Calculated properties

Compound; Case; Method; Remark; Result
Sc:HfO2 in the non-polar Pbcn phase, with Sc on 6.25% of cation sites and compensating V_O on 1.56% of O sites; coherent with the (001) plane of the polar phase at -2% biaxial strain, in its own most stable orientation, one SQS supercell (Hf30Sc2O63); HSE06 on r2SCAN+rVV10 geometries; not checked against measurements; computed electronic band gap (counting any defect levels) 5.41 eV
reaction [Sn(NH2OH)(H2O)4]²⁺ ⇌ [Sn(NH2OH)(OH)(H2O)2]⁺ + H2O + H⁺ in aqueous solution; ligand, in any protonation state: hydroxylamine; LC-ωPBE-D3(BJ)/SMD//B3LYP-D4 with no outer waters and a literature proton hydration energy; "the same calculation in ωB97M-V/SMD missed its lab check; the method's mean absolute error on like measurements is 4.1 log units"; pKa value at 25 °C -0.4
α-cristobalite SiO2(101) with a single-silanol surface concentration of 4.9 × 10¹⁴ cm⁻²; "reaction Mg-O-H* + Ti(OMe)4 → Mg-O-Ti(OMe)3* + MeOH (next cycle's ligand exchange; following O-H* + MgCp2 → O-Mg(C5H5)* + CpH and then O-Mg(C5H5)* + H2O → O-Mg(OH)* + CpH; the grafted Mg is bonded to two O and one OH of the surface), A_cell = 1.63 nm²"; HSE06-D3(BJ)//r2SCAN+rVV10 with a ωB97M-V cluster correction; "not checked against measurements; the starting surface has a lower form"; "initial-state adsorption energy ΔE_ads (negative if energetically favourable) -2.10 eV; ΔE from infinitely separated reactants to infinitely separated products -0.91 eV; relative energy of the adsorbed product state before desorption (separated reactants = 0) -1.75 eV; volatile by-product desorption energy 0.84 eV"
amorphous form of HfOF2; reaction Hf* + 4 F* + 2 HNMe2(g) → Hf vacancy + HfF2(NMe2)2(g) + 2 HF(g) at a top Hf atom (originally bonded to 6 F), 1.39 nm² slab cell; rev-vdW-DF2//r2SCAN+rVV10; "r2SCAN+rVV10 missed its lab check on which materials etch; one site of one small amorphous model"; overall energy of reaction per atom etched 4.42 eV
amorphous In-Ga oxide (In:Ga = 1:5); "Ga atom (bonded to 4 O; to 5 O without the defect; 2.59 Å from the defect) at an O vacancy (charge 0; the missing O was bonded to 3 Ga; nearest metals Ga at 1.9 Å, Ga at 2.2 Å, Ga at 2.4 Å, Ga at 2.6 Å and Ga at 3.9 Å)"; r2SCAN; "such values missed their lab check; a learned potential made the glass; the sign means little, as η is near 1"; "C_Q (e²qQ/h) of ⁷¹Ga 23.1 MHz; quadrupolar asymmetry parameter η_Q 0.94"
the reaction CH3OH* → CH2OH* + H* on Hf/N-terminated HfN(100); -; harmonic transition-state theory on RPBE//rev-vdW-DF2; -; "lg(k_fwd/s⁻¹) at 200 °C -3.9; lg(k_fwd/s⁻¹) at 300 °C -1.2; lg(k_fwd/s⁻¹) at 400 °C 0.8; log₁₀(k_−1/s⁻¹), reverse step, per site with θ = 1 for each reacting adsorbate, T = 300 °C -4.1; log10 of the fraction of gas-phase collisions with the surface that lead to reaction at 300 °C -15.1"
α-BeO; Er_Be center; r2SCAN; -; "distance between Er and its nearest neighbor O in the -2 charge state 2.07 Å; magnitude of the Er displacement from its lattice site for defect charge -2 0.43 Å; distance between Er and its nearest neighbor O in the -3 charge state 2.08 Å; magnitude of the Er displacement from its lattice site for defect charge -3 0.41 Å"
clean RuAl(110); ordered monolayer of the carboxylic acid C8H8O2 (R-COOH → RCOO* + ½ H2, R = benzyl), packing density 3.19 molecules/nm², 2 per supercell; BEEF-vdW on rev-vdW-DF2 geometries; "not checked against measurements; r2SCAN+rVV10's magnetism here may be an artefact; a ring has leant over, and binds through its carbons"; energy of reaction per attached molecule starting from the unfunctionalised substrate and the gas (negative if downhill) -1.12 eV
tetragonal SrTiO3(001) with TiO2 termination, initially bare, after exchange of 0.8 O/nm², each for 2 Br; 1.21 nm² slab cell; r2SCAN+rVV10; from a provisional projection; "mean ICOHP per Br-Ti bond, added Br with 1 Ti neighbors -4.06 eV; mean BO(Br–Ti) by ICOBI, added Br bonded to 1 Ti 0.91"
c-Si; Ga_Si–Pt_Si center, charge 0, spin 1/2, about Cs symmetry, nucleus: Pt with 3 Si at 2.33 to 2.35 Å and 1 Ga at 2.50 Å, part of the defect and with the most spin; PBEsol on HSE06 geometries; "transition-metal guests' couplings missed their lab check; much of the isotropic part may be the PAW potential's error; the orbital term is left out, and may be large"; ¹⁹⁵Pt isotropic hyperfine constant -102 MHz
antipolar orthorhombic (Pbca) HfO2 with Gd on 6.25% of the cation sites and compensating vacancies on 1.56% of the O sites; clamped to the polar phase's (001) plane at 0% biaxial strain, in its own lowest orientation, one quasi-random Hf30Gd2O63 cell; r2SCAN+rVV10; -; "average QTAIM atomic charge of Gd 2.21 e; average QTAIM atomic charge of Hf 2.73 e; average QTAIM atomic charge of O -1.37 e"
amorphous indium gallium zinc oxide with an atomic ratio of In:Ga:Zn = 1:4:1; "Ga atom (neighbours O at 1.84, 1.86 and 1.86 Å; nearest metal Ga at 2.66 Å; 1.75 Å from the defect) with the most spin in its sphere at an O vacancy with one H 3.0 Å away (charge 0; as a hydroxyl; the missing O was bonded to 1 In and 2 Ga; the metals nearest to the vacant site are Ga at 1.4 Å, In at 1.7 Å, Ga at 1.7 Å, Ga at 3.3 Å and Ga at 3.4 Å)"; LAK on r2SCAN geometries; "a learned potential made the glass; it may ionize in a larger cell"; "l = 0 component of the spin population in the atom's PAW augmentation sphere 0.097 electrons; l = 1 projected spin population in the atom's PAW augmentation sphere 0.077 electrons; d-projected spin population within the atomic PAW sphere 0.004 electrons"
wurtzite AlN; Y_Al–Zn_Al center, ground-state configuration in each charge state; HSE06; "its two charges lie on unlike sites or axes; not checked against measurements"; "ε(0/-1) − E_VBM at ΔV/V = -1.5% (hydrostatic) 1.075 eV; ε(0/-1) − E_VBM at ΔV/V = +1.5% (hydrostatic) 1.038 eV; defect level E(0/-1) − E_v, (001) biaxial strain of -2% 1.197 eV; defect level E(0/-1) − E_v, (001) biaxial strain of +2% 0.934 eV; defect level E(0/-1) − E_v in the most stable orientation, uniaxially stressed along [100] to -1% strain 1.087 eV; defect level E(0/-1) − E_v in the most stable orientation, uniaxially stressed along [100] to +1% strain 1.033 eV"
SiO2/Si3N4 stack; "Si atom (bonded to 2 O at 1.62 to 1.63 Å, 1 N at 1.72 Å and 1 Si at 2.43 Å; 1.2 Å from the defect's centre; 0.2 Å into the amorphous Si3N4 from the interface) at an O vacancy (charge 0; 0.3 Å into the amorphous Si3N4 from the interface) in a stack"; r2SCAN ΔSCF on HSE06 geometries; "atoms' shifts narrowly missed their lab check; one small model of the interface; the frozen core made Si's shifts 12% too large in test molecules"; defect-induced shift in the Si 2p binding energy of the same atom -0.79 eV
single B atom inserted into amorphous Ti42Si8N50; ensemble average over cells, no zero-point contribution; r2SCAN; "not checked against measurements; a most stable site has a host atom moved to another place, and a lower one may have been missed; the glass itself settled at a site, which makes this unsure; a cell of the glass isn't fully settled; the settled glass's own saddles weren't calculated, which makes the barrier unsure; an unconverged hop may be higher; for H in metallic glasses such barriers are mostly above the measured ones; a learned potential made the glass"; diffusion energy barrier 3.16 eV
polar Pca2₁ Hf0.5Zr0.5O2 with cation-site fractions of 6.25% La and 6.25% Ta; (001) film, -2% biaxial strain, Hf14Zr14La2Ta2O64 SQS cell, homogeneous polarization switching via the tetragonal phase; r2SCAN+rVV10; "this method missed its lab check; real films switch at far lower fields"; "intrinsic switching field from the maximum slope of the energy path, forward 10.3 MV/cm; E_c (intrinsic, max. path slope, backward) 11.6 MV/cm"